Computed values

a-InGaZnO4 model prepared by cooling at 3 K/ps, O atom (neighbours Ga at 1.89 Å (which has 5 O), Zn at 2.11 Å (5 O), In at 2.13 Å (6 O), In at 2.25 Å (6 O)), melt-quench model no. 8, without defects, 1 eV smearing, energy calibration from the experimental ZnO peak position; LAK with a full core hole on r2SCAN geometries (remark: not checked against measurements; a learned potential made the glass); peak cross-section of the O K-edge absorption (1st of 3 peaks): 1.28 Mb; peak cross-section of the O K-edge absorption (2nd of 3 peaks): 0.74 Mb; peak cross-section of the O K-edge absorption (3rd of 3 peaks): 0.57 Mb